According to HSE06, Ra2CrF6 (Cmce, #64) has a sizes of the largest moments within atomic spheres (Cr) of 3.08 μB.

At the HSE06 level, PdV4S8 (P63/mmc) shows a sizes of the largest moments within atomic spheres (V) of 1.31 μB.